Q: What does HSE06@PBE give for the (11-20) surface of La2O2Se [No. 164] (8.1 Å film)?
A: The calculated direct band gap is 3.493 eV.